Q: What does r2SCAN meta-GGA give for interstitial Cl in Ta2AlC in P63/mmc (most stable site, Cl next to 2 Ta and 3 Al, Cl taken from HCl with release of H2) (remark: not checked against measurements)?
A: The E_sol (no ZPE) is 3.12 eV and the ZPE-corrected solution energy is 3.12 eV.

Task: estimate the PBEsol on rescaled r²SCAN geometries result for I bound to the Ti vacancy in orthorhombic TiSi₂ in Fddd (4 Ti and 10 Si around I, one Si hop giving V_Si + Si_Ti, vacancy E_f included, I uptake from HI with H₂ evolution, removed Ti relative to its elemental phase) (remark: not checked against measurements).
Answer: E_sol (no ZPE) 5.90 eV and ZPE-corrected solution energy (ZPE from r2SCAN) 5.92 eV

Task: estimate the r²SCAN+rVV10 on r²SCAN geometries result for the Y interstitial defect in hydrogenated a-C with 36 at.% H (charge q = +2, EF − E_VBM = Eg/2, mean of the per-cell minimum-energy sites) (remark: not checked against measurements; the glass is a bond-switching model; charge or spin leaves the guest in some cells; the glass settled further in some cells).
Answer: solution energy relative to bulk Y 1.45 eV and dissolution energy with respect to a free Y atom -2.88 eV

Task: estimate the r²SCAN+rVV10 on rescaled r²SCAN geometries result for O trapped at a vacancy of N in Ti2AlN in P63/mmc (O next to 6 Ti, including the vacancy's formation, O taken from O2 gas, removed N referred to the pure element) (remark: not checked against measurements).
Answer: E_sol (no ZPE) -1.24 eV and ZPE-corrected solution energy (ZPE from r2SCAN) -1.20 eV

Q: What does optB86b-vdW on r²SCAN geometries give for cobalt incorporated on the hafnium sublattice (Co_Hf) in hexagonal HfB₂ in P6/mmm (element-rich limits at μi = μi(pure element) or where a vacancy formation energy reaches zero, other compounds neglected) (remark: not checked against measurements; may not be converged with the cell's size)?
A: The defect formation energy of dissolved Co, Hf-rich chemical potentials, bulk Co reference is 4.54 eV and the defect formation energy of dissolved Co, B-rich chemical potentials, bulk Co reference is 1.42 eV.

Q: What does r2SCAN meta-GGA give for rhenium incorporated on the titanium sublattice (Re_Ti) in tetragonal Ti₂N in P4₂/mnm (element-rich limits at μi = μi(pure element) or where a vacancy formation energy reaches zero, other compounds neglected) (remark: not checked against measurements)?
A: The defect formation energy of dissolved Re, Ti-rich chemical potentials, bulk Re reference is 1.84 eV and the defect formation energy of dissolved Re, N-rich chemical potentials, bulk Re reference is -0.36 eV.

Task: estimate the RPBE on r²SCAN geometries result for scandium incorporated on the tungsten sublattice (Sc_W) in cubic WN in Pm3̄m (remark: not checked against measurements).
Answer: solution energy of Sc relative to bulk Sc and bulk W -0.65 eV

Task: estimate the RPBE on r²SCAN geometries result for an additional zinc atom in the amorphous Cu₅₀Zr₅₀ matrix (inserted into the largest voids, then relaxed, average over sites) (remark: not checked against measurements; a learned potential made the glass).
Answer: solution energy relative to bulk Zn 0.03 eV

Task: estimate the RPBE on r²SCAN geometries result for vanadium incorporated on the titanium sublattice in cubic TiC in Fm3̄m (element-rich limits at μi = μi(pure element) or where a vacancy formation energy reaches zero, other compounds neglected) (remark: not checked against measurements).
Answer: defect formation energy of dissolved V, Ti-rich chemical potentials, bulk V reference -0.59 eV and defect formation energy of dissolved V, C-rich chemical potentials, bulk V reference -1.09 eV

Q: What does optB86b-vdW on r²SCAN geometries give for interstitial Li in ZrC in Fm-3m (remark: not checked against measurements)?
A: The solution energy of Li relative to bulk Li is 3.20 eV.

Task: estimate the PBE0-D3(BJ) on r²SCAN+rVV10 geometries result for one N2 molecule in non-crystalline MgAl₂O₄ (most stable location in one simulation box, center-to-nearest-atom distance in undisturbed glass: 2.42 Å, shortest contact: N···Al 1.97 Å) (remark: not checked against measurements; a learned potential made the glass; the gas is partly an ion, which semilocal DFT favours).
Answer: insertion energy (from the gas phase, negative when bound) 2.04 eV

Task: estimate the r²SCAN+rVV10 on r²SCAN geometries result for an additional indium atom in the amorphous Y₂O₃ matrix (charge q = +1, EF − E_VBM = Eg/2, mean of the per-cell minimum-energy sites) (remark: not checked against measurements; a learned potential made the glass; the glass settled further in some cells).
Answer: solution energy relative to bulk In 0.11 eV and dissolution energy with respect to a free In atom -2.54 eV

Q: What does r2SCAN meta-GGA give for W on Si's site in NbSi2 in P6222 (remark: not checked against measurements)?
A: The solution energy of W relative to bulk W and bulk Si is 2.74 eV.

Task: estimate the PBEsol on r²SCAN geometries result for lanthanum incorporated on the molybdenum sublattice (La_Mo) in hexagonal MoP in P6̄m2 (remark: not checked against measurements).
Answer: solution energy of La relative to bulk La and bulk Mo 2.86 eV

Task: estimate the r2SCAN meta-GGA result for an extra Be atom in amorphous WSi2 (relaxed from the largest voids, mean over sites) (remark: not checked against measurements; a learned potential made the glass; the glass settled further at some sites).
Answer: solution energy relative to bulk Be -0.02 eV

Task: estimate the PBEsol on r²SCAN geometries result for tin incorporated on the nitrogen sublattice (Sn_N) in hexagonal TaN in P6̄2m (remark: not checked against measurements; may not be converged with the cell's size).
Answer: defect formation energy of dissolved Sn, chemical potentials set by bulk Sn and N₂ 11.36 eV